Calculated properties

Q: What does revPBE+D3(BJ) give for Zn2Cd3S3Se2 (Cm) (remark: doubtful: it includes the strain energy of another functional's geometry)?
A: The ΔH_mix relative to Cd5S3Se2 (Cm) and Zn5S3Se2 (Cm) is 9.896 meV/atom.